Calculated properties

Calculations on triclinic MnLi3B3O7 (P-1, #2) with PBE+U yield a mean atomic volume of 10.2 Å3/atom.

Calculations on trigonal ordered Mg0.5Zn0.5S0.75Se0.25 (P3m1, #156) with GGA-PBE yield a formation enthalpy of -1.08 eV/atom.

Calculations on orthorhombic LaSbN2I2 (Pmm2, #25) (under an applied pressure of 4 GPa) with vdW-DF yield a mean atomic volume of 27.1 Å3/atom.

With HSE06 hybrid DFT, we obtain for trigonal Al3Ga3As5Sb (P3m1, #156) (under biaxial strain of -1% in the (0001) plane) a theoretical smallest valence-to-conduction band gap at the same k-point of 0.728 eV.

Calculations on RhCuSbAs (P3m1) with PET-OMat-S (machine-learned potential) yield a formation enthalpy of -0.18 eV/atom.

With PBE+D3(BJ), we obtain for InS (C2/m) (+2% biaxial strain in the (010) plane) a strain energy of 5.237 meV atom⁻¹ and an average in-plane stress (tensile positive) of 1.871 GPa.

Calculations on Gd4PtPb (F-43m) with PBE+U yield a mean atomic volume of 29.0 Å3/atom.

Measurements on unstrained SiO2 (α-quartz, P3121) find an electronic permittivity of 2.4. Calculations on stishovite (SiO2) (+1.5% [100] uniaxial strain) with PBE+D2 yield an average ε_∞ of 3.453.

With GGA-PBEsol, we obtain for Ge3C (P3m1) a K_0 of 94 GPa.

Calculations on rhombohedral MoNb2Ta2C5 (R-3m, #166) ((0001) plane strained biaxially by +3%, remaining dimensions unchanged) with r2SCAN meta-GGA yield a density of states within about 0.2 eV of the Fermi energy of 0.435 states/eV per atom.

Calculations on cubic FeTlCs2F6 (Fm-3m, #225) (+1.12% shear deformation between [110] and [001]) with GGA-PBE yield a maximum spin magnetic moment on a single atom of 4.297 Bohr magnetons.

Calculations on trigonal Zr2HfS6 (P-3m1, #164) (+1.5% shear deformation between [1-100] and [11-20]) with HSE06@PBE yield a theoretical smallest valence-to-conduction band gap at the same k-point of 2.615 eV.

With GGA-PBE, we obtain for monoclinic SnCoAg2O4 (C2/m, #12) (alternating spin-up and spin-down (010) planes) a theoretical density of 6.825 g/cc and an average nearest-neighbor distance of 2.099 angstrom.

With GGA-PBE, we obtain for cubic Ni6Ta6C (Fd-3m, #227) a magnetization M of 0.00 μB/atom.

Calculations on cubic WTi (Pm-3m, #221) (under biaxial strain of +1% in the (001) plane) with GGA-PBEsol yield a theoretical density of 12.35 g/cc, an average nearest-neighbor distance of 2.726 angstrom, a minimum distance from W to its nearest neighbors of 2.726 angstrom, a largest W–ligand distance in the first coordination shell of 2.726 angstrom and a strain perpendicular to the (001) plane of -1.334 %.

With GLLB-SC, we obtain for monoclinic ordered Sn0.5Ge0.5Bi2Se4 (C2/m, #12) a hole conductivity effective mass (directional harmonic mean) of 0.206 m_e.